| Crystal | Case | Method | Remark | Binding energy (positive if bound) relative to a free H atom and a free OH radical (charge 0 before and after) [eV] | Binding energy (positive if bound) relative to a free H atom and a free OH radical (Fermi level at the VBM of Si) [eV] | Binding energy (positive if bound) relative to a free H atom and a free OH radical (Fermi level at mid-gap of Si) [eV] | Binding energy (positive if bound) relative to a free H atom and a free OH radical (Fermi level at the CBM of Si) [eV] |
|---|---|---|---|---|---|---|---|
| O vacancy with added H and OH near the interface of Si4O5N2 on Si(001) | 0.3 Å into the amorphous Si4O5N2 from interface 1 | HISS | one site in one model; a lower structure may be missing; its depth differs with its charge; not checked against measurements | 6.98 | 6.98 | 6.98 | 6.98 |